Computed values

Al3Y (space group P63/mmc), stoichiometric crystal
functional: RPBE + transition-state theory with r2SCAN vibrations
remark: the same calculation in r2SCAN missed its lab check on diffusion in compounds; a lower path may exist
Arrhenius activation energy at 300 °C of the net-transport (not tracer) diffusivity of Al (along c): 2.22 eV
log10 of the net-transport (not tracer) diffusivity of Al in cm²/s at 100 °C (along c): -30.6
log10 of the net-transport (not tracer) diffusivity of Al in cm²/s at 300 °C (along c): -20.2
log10 of the net-transport (not tracer) diffusivity of Al in cm²/s at 400 °C (along c): -17.3

AuAl (space group P2_1/m), 0.2 at.% excess Al, monoclinic angle β = 92°
functional: RPBE + transition-state theory with r2SCAN vibrations
remark: the same calculation in r2SCAN missed its lab check on diffusion in compounds; a lower path may exist
Arrhenius activation energy at 300 °C of the net-transport (not tracer) diffusivity of Al (across (001)): 1.76 eV
log10 of the net-transport (not tracer) diffusivity of Al in cm²/s at 100 °C (across (001)): -22.0
log10 of the net-transport (not tracer) diffusivity of Al in cm²/s at 300 °C (across (001)): -15.2
log10 of the net-transport (not tracer) diffusivity of Al in cm²/s at 400 °C (across (001)): -12.8